Simulation summary

At the HSE level, tetragonal CuInSe2 (110) with a tetragonal AgInS2 (110) overlayer, lattice match 2 (remark: not checked against measurements) shows a hole barrier from AgInS2 into CuInSe2 of -0.72 eV and an electron barrier from CuInSe2 into AgInS2 of 0.00 eV.
According to r2SCAN+rVV10 with HSE06 band edges, Fm-3m PaN(100) on Fd-3m MgAl2O4(100) (remark: this method failed a lab check: a barrier's change between two metals on one substrate) has an n-SBH of 2.50 eV and a p-SBH of 4.77 eV.
According to r2SCAN+rVV10, hexagonal CuAlO2 (11-20) grown on tetragonal SnO2 (101) has an ideal work of separation of 1.88 J/m2, a shortest distance across the interface of 1.76 Å and an interface dipole potential of -1.07 eV.
According to r2SCAN+rVV10 with HSE06 band edges, the tetragonal Nb5Se4 (100)/orthorhombic LaYO3 (100) interface (remark: this method failed a lab check: a barrier's change between two metals on one substrate) has an n-SBH of 2.90 eV and a p-SBH of 3.46 eV.
According to r2SCAN+rVV10 with HSE06 band edges, the tetragonal Nb21S8 (100)/orthorhombic YBO3 (100) interface (remark: this method failed a lab check: a barrier's change between two metals on one substrate) has an n-SBH of 2.66 eV and a p-SBH of 4.46 eV.
According to r2SCAN+rVV10 with HSE06 band edges, orthorhombic GeSe (001) with a perovskite YScO3 (100) overlayer has a hole barrier from YScO3 into GeSe of -2.56 eV and an electron barrier from GeSe into YScO3 of 2.41 eV.
According to r²SCAN, an amorphous B0.5Si0.5N1.17/SiGe gate stack (remark: a learned potential made the glass; this method failed its lab check) has a mass density of the insulator of 2.395 g/cc and an optical dielectric constant of the insulator of 3.563.
According to r2SCAN+rVV10, RuAl(110) on Mo2B(101) (CuAl2 structure) has an ideal work of separation of 4.61 J/m2, a W_adh (upper limit 2 × metal surface energy) of 4.61 J/m2, an angle of contact of 45 deg and an interfacial spacing d of 1.88 Å.
According to dielectric-dependent PBE0, an amorphous La0.8Ti0.2O1.37N0.15/4H-SiC gate stack (remark: a learned potential made the glass) has a computed forbidden gap width of the dielectric of 4.384 eV.
According to HSE06+SOC, AlAs/In0.3125Al0.6875As0.6875P0.3125 on GaAs(001) has an electron barrier from AlAs into In0.3125Al0.6875As0.6875P0.3125 of 0.077 eV, a hole barrier from AlAs into In0.3125Al0.6875As0.6875P0.3125 of -0.149 eV, a computed energy gap of AlAs of 1.971 eV and a computed energy gap of In0.3125Al0.6875As0.6875P0.3125 of 1.899 eV.
According to r²SCAN, ScNiGa2 on ZnO(0001) has an interfacial energy γ of -2.94 J/m2.
At the r2SCAN+rVV10 level, P42/mnm MoO2(100) on Pm-3m RuAl(110) shows an ideal work of separation of 2.31 J/m2, a shortest distance across the interface of 1.88 Å and a Φ(MoO2) − Φ(RuAl) of 1.54 eV.